When Cd4MgZnS6 [P1, No. 1] is calculated with TM (remark: doubtful: it includes the strain energy of another functional's geometry), the energy of mixing from Cd2MgS3 and Cd2ZnS3 in the Cc structure is 1.227 meV/atom.